Simulation summary

At the r2SCAN meta-GGA level, ZrV6Ge6 (P6/mmm) shows an elastic constant (C11) of 316 GPa, an elastic constant (C12) of 89.0 GPa, an elastic constant (C13) of 81.3 GPa, an elastic constant (C33) of 326 GPa and an elastic constant (C44) of 115 GPa.